Calculated properties

Task: estimate the PBEsol result for ordered Ta1.5Nb1.5CP2 (P-3m1) (at the lattice parameters of Ta3Nb3C2As4).
Answer: DOS within ~0.4 eV of EF 0.747 states/eV per atom

Task: estimate the r2SCAN result for Al10WTa (P312) ([11-20] axis strained uniaxially by -1.2%) (remark: doubtful).
Answer: DOS within ~0.4 eV of EF 0.264 states/eV per atom